Simulation summary

Calculations on SnGe₃Si₆ (space group Imm2) with DFT (PBEsol) yield a Hill shear modulus of 48.90 GPa, a VRH Young's modulus of 121.6 GPa, a ν_H of 0.243, a hardness (Vickers, empirical estimate) of 7.384 GPa, a longitudinal sound velocity v_l (polycrystalline) of 6.151 km/s and a transverse elastic wave velocity in the polycrystal of 3.582 km/s.
Calculations on Cd₄K₂Cs₂As₃P (space group Cm) with DFT (PBEsol) yield an incompressibility of 29 GPa.
With DFT (PBEsol), we obtain for InAuIrHf (space group F-43m) a formation energy from the elements of -0.44 eV/atom.
Calculations on scheelite WCaO₄ (under uniaxial strain of +2% in the [001] direction, other dimensions fixed) with r2SCAN meta-GGA yield a lowest zone-center optical phonon frequency (negative if imaginary) of 81.95 cm-1, an average ε_∞ of 3.550, an isotropically averaged refractive index n(λ → ∞) of 1.884 and an optical birefringence (extraordinary minus ordinary) of 0.012. As measured, unstrained WCaO4 (I41/a) has an electronic permittivity of 3.5 (single crystal, along c). As measured, unstrained WCaO4 (scheelite, I41/a) has a refractive index of 1.918 (at 589 nm) and a size of the birefringence of 0.017 (single crystal, natural gem mineral).
With DD-PBE0, we obtain for zincblende CdS ((111) plane strained biaxially by +3%, remaining dimensions unchanged) a theoretical band gap E_g of 1.84 eV. Measurements on unstrained CdS (sphalerite, F-43m) find a band gap of 2.42 eV (298 K).
Calculations on Hf2TiCN (space group R3m) with DFT (PBEsol) yield a lowest zone-center optical phonon frequency (negative if imaginary) of 108.5 cm-1.
Calculations on AuTiZr₂ (space group P4/mmm) ((100) plane strained biaxially by -0.8%) with PET-OMat-S (machine-learned potential) yield an energy difference ΔE with respect to the unstrained lattice of 1.467 meV/atom and a mean biaxial stress (tension positive) of -1.465 GPa.
Calculations on AlTiTa (space group P4/nmm) with MACE-MPA-0 (machine-learned potential) yield a V/N of 17.3 Å3/atom.